Simulation summary

DFT-HSE06 predicts that CeCl6In2Tl in R3, rhombohedral has a computed Eg of 4.20 eV.